Computed values

Experiment gives GaAs (F-43m) a longitudinal speed of sound of 5.2 km/s (293 K), a transverse speed of sound of 3.35 km/s (single crystal, 300 K, piezoelectrically active shear mode) and a Debye temperature of 344 K (0 K). At the r2SCAN+rVV10 level, zinc-blende GaAs (F-43m) shows a longitudinal acoustic velocity (v$_{L}$) of 5.10 km s⁻¹, a transverse sound speed c$_{T}$ of 2.99 km s⁻¹ and a T$_{Debye}$ of 348 K.